DFT results

At the RPBE level, intragranular diffusion of Ta in bulk Cu (remark: the same calculation in r2SCAN missed its lab check) shows a ΔE_sub of Ta relative to the most stable Ta state there of 0.00 eV and an energy of the Ta–vacancy pair on the Cu lattice sites above the Ta ground-state configuration there of 0.97 eV.